Computed values

We ran r2SCAN with hybrid band edges on the a-La0.9Si0.1O1.13N0.28/GaN interface (remark: a learned potential made the glass) and found that its valence band offset (VBO, barrier for holes) is -0.572 eV.